Simulation summary

amorphous InGaZnO4 (cooled at 3 K/ps), O atom (bonded to 2 In and 1 Ga; 2.71 Å from the defect) at an O vacancy holding one H (charge -1; as H on metal; the missing O was bonded to 2 In and 1 Zn; nearest metals Zn at 1.4 Å, Ga at 1.5 Å, In at 2.4 Å, Zn at 2.9 Å and Zn at 3.5 Å) | r2SCAN meta-GGA (remark: such values missed their lab check; a learned potential made the glass; metals trap two of the electrons, and in HSE06 such forms are almost never as stable as charge +1) | quadrupole coupling C_Q of ¹⁷O 5.85 MHz | field-gradient asymmetry η 0.30